DFT results

A neutral vacant palladium site (site 4 of 4) in Nb$_2$Pd$_9$Y (I4/mmm) (supercell size: 24 atoms, reference: pure elements) was studied in MACE-MPA-0 (machine-learned potential), where its formation energy equals 1.8 eV.